Calculated properties

wurtz-stannite Ag2CdGeS4 by r2SCAN meta-GGA → κ_lat along the a axis at 300 K from the phonon Boltzmann equation in r2SCAN 0.81 W/(m·K), lattice thermal conductivity along the b axis at 300 K (BTE, r2SCAN) 0.59 W/(m·K), c-axis κ_lat at 300 K from first-principles Boltzmann transport (r²SCAN) 0.67 W/(m·K), mean free path above which phonons carry half of the heat at 300 K (Boltzmann transport, r²SCAN) 21.1 nm, mean κ_lat at 300 K with no phonon–isotope scattering (r2SCAN phonon BTE) 0.70 W/(m·K), four-phonon contribution to the total scattering rate of heat-carrying phonons at 300 K (BTE, r2SCAN) 32.0 %
orthorhombic CaMgF4 (#36) by HSE06 hybrid DFT → calculated minimum direct band gap 9.18 eV
melilite-type Ba2MgGe2O7 by r2SCAN meta-GGA → formation enthalpy -2.6 eV/atom
tetragonal Y2MgGa2 (#127) by DFT (PBEsol) → modulus of elasticity in shear 41 GPa, Young's modulus E 102 GPa
scheelite-type SrZnF4, (001) surface plane by r2SCAN meta-GGA → specific surface energy 0.5 J/m²
CaCu5-type YNi5, (10-10) surface plane by r2SCAN meta-GGA → specific surface energy 2.1 J/m²
LiMn2O(PO4)2 (Pnma) by r2SCAN+U → modulus of elasticity in shear 47 GPa, Young's modulus E 120 GPa
orthorhombic NiTeO3 (#62) by r2SCAN+U → position of the strongest infrared absorption line 599 cm-1, maximum IR mode intensity 659 km/mol per formula unit, total integrated infrared absorption intensity per unit volume 63.96 km/mol per Å³, fraction of the total IR intensity in the strongest line 18 %, highest Γ-point phonon frequency without LO–TO splitting 696 cm-1
orthorhombic Ge2N3H (#36) by r2SCAN meta-GGA → formation enthalpy -0.2 eV/atom
orthorhombic LaMnGaO5 (#55), temperature: 300, mass of: La, mass: 209.0 by Boltzmann equation in r2SCAN+U, with La's mass set to 209 → r2SCAN+U BTE mode-averaged phonon linewidth normalized by frequency at 300 K with mass substitution on one element 1.28 %, fraction of κL due to wave-like tunneling at 300 K from the r2SCAN+U Boltzmann transport equation with one element's atomic mass altered 3.57 %, relative contribution of four-phonon processes to the scattering of heat-carrying modes at 300 K, from the r²SCAN+U Boltzmann transport equation with the atomic mass of one element modified 2.6 %, mean free path above which phonons carry half of the heat at 300 K (Boltzmann transport equation, r²SCAN+U, altered mass for one element) 133.8 nm
Ca4MnO5 (R-3m) by r2SCAN meta-GGA → modulus of elasticity in shear 70 GPa, Young's modulus E 177 GPa
monoclinic InAsTe3 (#14) by HSE06 hybrid DFT → calculated minimum direct band gap 1.39 eV, calculated Eg (with SOC) 1.16 eV, crystal density 5.18 g/cm³, E_hull (compound itself excluded from the hull) 133 meV/atom
tetragonal Zr4CoAg (#123) by r2SCAN meta-GGA (remark: the magnetic order is undecided) → site magnetic moment (max.) 1.54 μB, μ0M 0.00 T, abs(P(EF)) 0.00 %, magnetic energy difference ΔE = E_other − EFM (lowest-energy other order) -3 meV per magnetic atom
rhombohedral CsBe2(BO3)F2 (#155) by r2SCANh → electronic dielectric constant 2.21, lowest optical phonon frequency ω_opt(Γ) 70 cm-1, ω_max(Γ) with LO–TO splitting 1396 cm-1
tetragonal Ho2ZnSb4 (#115) by r2SCAN meta-GGA → crystal density 8.04 g/cm³, E_hull (compound itself excluded from the hull) 59 meV/atom, D(EF) 0.31 per eV per atom
tetragonal MgTiIn2 (#123), (211) surface plane by r2SCAN+rVV10 → specific surface energy 1.2 J/m²
tetragonal CaDy3Mn4Si4 (#99) by r2SCAN meta-GGA → bulk modulus K 78 GPa
Ge4TeSe3 (R3m), (11-20) surface by r2SCAN+rVV10 → specific surface energy 0.4 J/m²
CaV4O6 (Cmcm) by r2SCAN meta-GGA → crystal density 4.97 g/cm³, E_hull (compound itself excluded from the hull) 4 meV/atom, cohesive energy per atom 6.08 eV/atom
tetragonal Ga2SiTe (#122) by HSE06+D3 → net magnetic moment μ 0.0 Bohr magnetons per atom
bixbyite-type Tl2O3, spin polarization neglected by r2SCANh → formation enthalpy -0.7 eV/atom [measured: Tl2O3 (Ia-3): formation enthalpy -390.6 kJ/mol (298 K)]
rhombohedral Ba3Cr2Se6 (#167) by r2SCAN meta-GGA → site magnetic moment (max.) 2.98 μB, μ0M 0.00 T, magnetic energy difference ΔE = E_other − EFM (lowest-energy other order) -9 meV per magnetic atom
hexagonal Sc3SiN2 (#194), (21-30) surface plane by r2SCAN meta-GGA → specific surface energy 1.7 J/m²
rhombohedral Ba4RuO6 (#167) by HSE06 hybrid DFT → calculated minimum direct band gap 1.89 eV, calculated Eg (with SOC) 1.81 eV